Those unreacted Si-H bonds that were held in place (3 per cell) around the step Si-H* + MoOCl4 → Si-MoOCl3* + HCl on H-saturated Si(100)-2×1 (two H per dimer, one on each Si) (1.2 nm² surface cell) was studied in finite-field PBEsol (remark: not checked against measurements; the product may have lower forms; each bond is taken as a local mode), where its post-reaction IR intensity summed over their stretching modes, with the field perpendicular to the surface equals 6 km/mol.
bulk GaSb (F-43m) in which C substitutes for 6.25% of the Sb (N_C = 1.1×10²¹ cm⁻³) (regular array of uncharged dopant atoms, r2SCAN+rVV10-optimized cell of the undoped host, spin-orbit effects omitted) was studied in DFT (r2SCAN) (remark: not checked against measurements), where its valence band maximum relative to the Fermi level equals 0.326 eV and its conduction band edge energy measured from the Fermi level equals 0.380 eV.
the aqueous conversion of [Ba(OH)(H2O)7]⁺ (dodecahedral, singlet) to [Ba(OH)(H2O)6]⁺ (pentagonal bipyramidal, singlet) (H₂O(l) used to balance the equation) was studied in r2SCAN-D4/SMD//B3LYP-D4 with no outer waters (remark: not checked against measurements), where its standard Gibbs energy difference (products − reactants) at 25 °C equals 14.0 kJ/mol.
An O atom (neighbours Ga at 1.87 Å (which has 4 O), In at 2.06 Å (7 O), In at 2.18 Å (6 O); 3.84 Å from the defect) at an O vacancy (charge 0; the missing O was bonded to 1 In and 2 Ga; nearest metals Ga at 1.5 Å, In at 1.5 Å, Ga at 2.5 Å, Ga at 3.3 Å and In at 3.4 Å) in non-crystalline In-Ga oxide of metal composition In:Ga = 1:2 was studied in LAK ΔSCF on r2SCAN geometries (remark: not checked against measurements; a learned potential made the glass), where its O 1s chemical shift in binding energy, referenced to the average of all O sites in the defect-free film equals 0.06 eV.
Within rev-vdW-DF2, solid Sn(C7H5O2)2(Me)2 (C7H5O2 has SMILES O=c1cccccc1[O-]) (molecular solid, space group: P21/c, formula units per primitive cell: 4) (remark: this method missed its lab check on differences between like compounds; probably too high, as the crystal has no thermal expansion or disorder) is found to have a sublimation entropy ΔS_sub at 298 K and 1 bar of 245 J/(mol K).
N on O's site in α-quartz GeO2 (space group P3121) (net spin 2 μB at charge +1 and 1 μB at charge 0) was studied in DD-r2SCAN + one-dimensional multiphonon theory with HSE06 coupling (remark: the same atoms are lower as another defect; from an extrapolated curve; such values missed their lab check badly, and real capture can be far faster), where its direct multiphonon hole capture cross-section at 300 K, charge state 0 equals 6.9e-18 cm².
interstitial Sn in amorphous HfO2 (net charge +1, Fermi energy at midgap, cell average over ground-state sites) was studied in r2SCAN+rVV10 on r2SCAN geometries (remark: not checked against measurements; a learned potential made the glass; an electronic state is unsure; the glass settled further in some cells), where its dissolution energy relative to bulk Sn equals 1.22 eV and its solution energy relative to a free Sn atom equals -2.17 eV.
An O atom (bonded to 2 In and 2 Zn; 3.88 Å from the defect) at interstitial H (charge +1; as a hydroxyl; nearest metals In at 2.6 Å, Ga at 2.6 Å, In at 2.7 Å, In at 3.1 Å and In at 3.2 Å) in amorphous indium gallium zinc oxide with an atomic ratio of In:Ga:Zn = 2:1:3 was studied in DFT (r2SCAN) (remark: such values missed their lab check; a learned potential made the glass; includes a lasting rearrangement of the glass), where its ¹⁷O QCC (C_Q) equals -3.11 MHz and its EFG asymmetry parameter η equals 0.24.
Within r2SCAN on r2SCAN+rVV10 geometries, an N atom (bonded to 2 C and Si) of intact adsorbed SiMe2(NMe2)2 on low-cristobalite SiO2(101) with surface fluorine at an areal density of 4.9 nm⁻² (areal coverage of 0.61 per square nanometer) is found to have a Bader effective charge of nitrogen in the ground state of -1.57 e, a final-state Bader charge of N, including the core-hole charge of -1.33 e and an extra electrons in the adsorbate's Bader volumes with the core hole relative to the ground state (overestimate of charge transfer) of 0.06.
Ta(CH3)3Cl2 + N2H4 → Ta(NH2NH)(CH3)2Cl2 + CH4 (gas-phase protonolysis) was studied in r2SCAN-D4//ωB97X-D3(BJ) (remark: the same calculation in ωB97M-V missed its lab check on activation energies), where its activation enthalpy at 298 K relative to the separated reactants on the singlet surface equals 7.7 kJ/mol.
An O atom (of a hydroxyl; neighbours Zn at 2.02 Å (which has 4 O), Zn at 2.06 Å (5 O), Zn at 2.06 Å (4 O); H at 0.975 Å; 0.97 Å from the defect) at interstitial H (charge +1; as a hydroxyl; nearest metals Zn at 2.4 Å, Zn at 2.4 Å, Zn at 2.5 Å, Zn at 2.6 Å and Zn at 2.8 Å) in non-crystalline Ga-Zn oxide of metal composition Ga:Zn = 1:5 was studied in r2SCAN with half a core hole (remark: such values missed their lab check; a learned potential made the glass; includes a lasting rearrangement of the glass), where its O K-edge absorption onset shift relative to the same atom without the defect equals 1.62 eV and its change in oxygen K-edge X-ray absorption centroid energy from that of the same atom without the defect equals 0.97 eV.
a single boron atom on the (110) face of copper was studied in r2SCAN+rVV10 (remark: this method missed its lab check on barriers; the adatom is metastable, as it's lower once it enters or rearranges the surface), where its lowest-barrier direction's hop activation energy equals 0.223 eV and its second-lowest directional hopping barrier for surface diffusion equals 1.605 eV.
rutile TiO2 with 1 In for Ti and 1 Cl for O in 16 formula units (lowest arrangement found, stress-free, space group Cm) was studied in r2SCAN+rVV10 (remark: not checked against measurements; the rutile cell can't hold a distortion that may lower it), where its ⟨Ti–X⟩ bond length equals 1.944 Å, its shortest nearest-neighbour bond length at Ti sites equals 1.785 Å, its CN_eff(Ti) equals 5.5, its largest Ti displacement magnitude u_max from ideal positions equals 0.39 Å, its ⟨In–X⟩ bond length equals 2.135 Å and its shortest nearest-neighbour bond length at In sites equals 2.120 Å.
nitrogen on the silicon site near the SiO2/silicon(001) interface (8.9 Å on the Si side of interface 1, site bonded to 4 Si atoms) was studied in HISS (remark: one site in one model; the same calculation in HSE06 missed its lab check), where its effective U for charge state 0 equals 0.72 eV.
Within RPBE, Ag diffusion along the coincidence interface between Cu (111) and Ti (0001) (commensurate 4:3 supercell, rotated 30°, with Ti strained -0.6%/-0.6%) (remark: the same calculation in r2SCAN missed its lab check; an idealized interface; may depend on the cell's width) is found to have a minimum activation energy over directions, referenced to bulk diffusion of -0.30 eV and an effective boundary activation energy with segregation, Qgb + E_seg, minus the bulk activation energy (lowest-Q direction) of -0.42 eV.
A substitutional Ru impurity at the Si site in ZrSiO4 (zirconium orthosilicate) (space group I41/amd, no. 141) was studied in hybrid DFT (HSE06), where its nearest-neighbor Ru-O distance (charge state -1) equals 1.88 Å, its Δr(Ru) from the lattice site, q = -1 equals 0.00 Å, its nearest-neighbor Ru-O distance (charge state -2) equals 1.95 Å, its Δr(Ru) from the lattice site, q = -2 equals 0.01 Å, its nearest-neighbor Ru-O distance (charge state -3) equals 1.97 Å and its Δr(Ru) from the lattice site, q = -3 equals 0.94 Å.
cyclo[CH(SiI2)CHCHCHCH](ads) → C5H5(ads) + SiI2(ads) over Si/Ti-terminated Ti5Si3 (0001) was studied in harmonic transition-state theory on RPBE//rev-vdW-DF2 (remark: the surface itself rearranges; the program warned about an electronic state), where its lg(k_fwd/s⁻¹) at 200 °C equals 3.0, its lg(k_fwd/s⁻¹) at 300 °C equals 4.7 and its lg(k_fwd/s⁻¹) at 400 °C equals 6.0.
Within HSE06//r2SCAN+rVV10, initially bare monoclinic ZrO2(-111), after adsorbing 1.5 HCl per nm² (1.33 nm² cell) is found to have a shift of the vacuum level from the unmodified surface, relative to the potential deep in the slab of 0.17 eV.
Within PBEsol ΔSCF on r2SCAN+rVV10 geometries, a C atom (bonded to H and 2 C; one of 5 alike) of intact adsorbed benzaldehyde on O/TiN(111) (1 ML in bulk-continuation N sites, 1/3 of the O present as OH) (areal coverage of 1.08 per square nanometer) (remark: not checked against measurements; an idealized termination; a bond of the surface opens) is found to have a core-level C 1s binding-energy shift (relative to C bonded to H and 2 C in gaseous benzaldehyde, a mean over 5 such atoms, after adding the adsorbate-free surface's work function) of -2.85 eV.
a V_As–F complex near the Al2O3/cation-terminated In0.5Ga0.5As(001) interface (4.9 Å into the In0.5Ga0.5As from interface 1, its upper cation-terminated (001) face against Al2O3) was studied in TASK (remark: one site in one model; includes a wider rearrangement of the stack; the same calculation in HSE06 missed its lab check), where its +2/0 trap level above the In0.5Ga0.5As valence band edge equals 0.18 eV.
Within hybrid DFT (HSE06), As on Se's site in zinc-blende ZnSe (space group F-43m) (net spin 1 μB at charge 0 and 0 μB at charge -1) (remark: such values missed their lab check) is found to have an emission bandwidth at 0 K for electron capture by a center of charge 0 of 0.24 eV.
Within DFT (r2SCAN), heavily doped AlSb (F-43m) with 3.12% substitution of Al by Cd ([Cd] = 5.4×10²⁰ cm⁻³) (regular array of uncharged dopant atoms, r2SCAN+rVV10-optimized cell of the undoped host, spin-orbit effects omitted) (remark: not checked against measurements) is found to have a doping-induced shift of the lowest sublevel of the split valence band edge of -0.553 eV, a Bloch spectral weight of the lowest level of the split VBM of 7 %, an energy shift upon doping of the second-lowest component of the split valence band maximum of 0.106 eV and a spectral weight carried by the second-lowest component of the split valence band maximum of 91 %.
Within r2SCAN+rVV10 on rev-vdW-DF2 geometries, an ordered monolayer of the alcohol C10H5F17O (R-OH → RO* + ½ H2, R = 1H,1H,2H,2H-perfluorodecyl) on clean Ru(0001) single-crystal surface (molecular coverage 3.17 nm⁻², 2 per periodic cell) (remark: not checked against measurements) is found to have a reaction energy per molecule relative to the uncoated surface and gas-phase molecules (negative = favorable) of -1.68 eV and a work function of the bare surface of 5.18 eV.
Within hybrid DFT (HSE06), a substitutional Si impurity at the Zn site in ZnMgSe2 (space group P-4m2, no. 115) (ordered alloy) (remark: a further charge may be stable) is found to have an upper limit of the stable charge-state range of 2 e and a lowest stable net charge of 0.00 e.
an isolated La atom dissolved in a-SiOₓ of composition x = 1.75 (EF − E_VBM = Eg/2) was studied in PBEsol on r2SCAN geometries (remark: not checked against measurements; the glass is a bond-switching model), where its ground-state charge state equals 1 e.
Within DFT (PBEsol), an ordered alloy with Hf substituting for 1 of 16 Mo atoms in Mo (molybdenum) (space group Im-3m, no. 229) (Mo15Hf cell in Pm-3m, no net charge, uniaxial-stress tension in [100], other stress components zero) is found to have a true stress at 12.5% tensile strain of 28.1 GPa and a true stress at 15% tensile strain of 27.5 GPa.
a freestanding Hf0.5Zr0.5O2 membrane with (001) faces and 6 cation layers, derived from the tetragonal P42/nmc polymorph (clean film at a biaxial strain of +1.5%, Hf planes alternating with Zr planes, indexed to a 3.6 × 3.6 × 5.2 Å bulk cell) was studied in HSE06 on r2SCAN+rVV10 geometries (remark: not checked against measurements; it may have no barrier to the lower form; only metastable; the k-mesh can miss a band edge), where its χ (bulk CBM, two-surface average) equals 3.02 eV.
Within binary-encounter-Bethe (BEB) theory on G0W0 levels//ωB97X-D3(BJ), gaseous AsCl (name: arsenic monochloride) (remark: this method missed its lab check) is found to have a peak electron-impact total ionization cross section (TICS) of 7.68 Å².
Within ωB97M-V/C-PCM//B3LYP-D4, Si-N bond breaking at Si(NH2)2-NH of the Si(NH2)2NH(SiH2NH)3 ring, a model cluster for silicon nitride, by HF in the presence of H3O⁺ in water (with 3 extra water molecules treated explicitly, 1 mol L⁻¹ preassembled etchant, via an associative pathway) (remark: this method missed its lab check) is found to have a Gibbs free energy of the third intermediate (adduct) relative to the separated reactants at 25 °C of -81.9 kJ/mol, a free energy ΔG at 25 °C of transition state 4 (formation of the Si-F bond) relative to the free reactants of -42.6 kJ/mol, a free energy of the adduct INT4 relative to the isolated reactants at 25 °C of -139.7 kJ/mol, a Gibbs energy change from the separated reactants to the fifth transition state (Si–N bond rupture) at 25 °C of -98.5 kJ/mol and a free energy of the product complex with respect to the isolated reactants at 25 °C of -140.7 kJ/mol.
A substitutional As impurity at the Zn site in Zn7MgSe8 (space group F-43m, no. 216) (ordered alloy, Wyckoff position 4b, coordinated by 4 Se at an average distance of 2.47 Å) was studied in hybrid DFT (HSE06), where its lowest stable net charge equals -1 e.
Within DFT (r2SCAN), a substitutional Nb impurity at the B site in Al7BN8 (space group Cm, no. 8) (ordered alloy) is found to have a net atomic charge of Nb from Bader analysis, defect charge state +2 of 2.44 e, a net atomic charge of Nb from Bader analysis, defect charge state +1 of 2.12 e, a net atomic charge of Nb from Bader analysis, defect charge state 0 of 1.75 e and a net atomic charge of Nb from Bader analysis, defect charge state -1 of 1.35 e.
Within DFT (r2SCAN), the C-for-Si substitution in the near-interface region of the SiO2/4H-SiC(1-100) stack (1.3 Å into the 4H-SiC from interface 2, at a site bonded to 3 C + 1 O, Fermi level at the VBM of 4H-SiC, against graphite and Si) (remark: one site in one model; not checked against measurements) is found to have a ΔEf, charge state +1 of 5.22 eV, a ΔEf, charge state 0 of 4.74 eV, a ΔEf, charge state -1 of 8.10 eV and a ΔEf, charge state -2 of 11.19 eV.